Calculated properties

According to r²SCAN, Pd$_2$CuZn$_3$Al$_3$ (P$\bar{6}$2m, #189) has a quadrupole coupling size (Cu) of 12.2 MHz, a highest NQR line (Cu) of 6.11 MHz, a field gradient Vzz (Zn) of 2.85 ×10²¹ V/m², a field gradient's asymmetry (Zn) of 0.52, a quadrupole coupling size (Zn) of 8.40 MHz and a highest NQR line (Zn) of 2.40 MHz. According to r2SCAN+U, ZnVSi$_2$O$_6$ (C2/c, #15) has a mean Bader charge (Zn) of 1.36 e, a mean Bader charge (V) of 1.56 e, a mean Bader charge (Si) of 3.33 e and a mean Bader charge (O) of -1.60 e. According to r²SCAN, Y8GaGe5 (I-4) has a colour CIELAB (L*) of 73, a colour CIELAB (a*) of -1, a colour CIELAB (b*) of 7 and a colour CIELAB (C*) of 7. According to HSE06, Ca$_3$IrO$_6$ (P2$_1$/c, #14) has a theoretical least direct gap of 1.85 eV. According to r2SCAN+rVV10, Cs2AsH (Cmcm) has a mean Bader basin volume (Cs) of 42.9 Å³, a mean Bader basin volume (As) of 49.4 Å³ and a mean Bader basin volume (H) of 11.1 Å³. At the r²SCAN level, Mg$_3$CuZn$_8$ (R3m, #160) shows a field gradient Vzz (Cu) of -0.21 ×10²¹ V/m², a field gradient's asymmetry (Cu) of 0.00, a quadrupole coupling size (Cu) of 1.13 MHz and a highest NQR line (Cu) of 0.563 MHz. According to r²SCAN, YW2Si2 (I4/mmm) has a resistivity times mean free path along worst axis of 15.1 ×10⁻¹⁶ Ω m². At the r2SCAN+U level, RbCaUCl$_6$ (P$\bar{3}$1c, #163) shows a sizes of spin moments (with spin-orbit coupling, U) of 2.61 μB and a net spin moment (with spin-orbit coupling) of 2.90 μB per formula unit.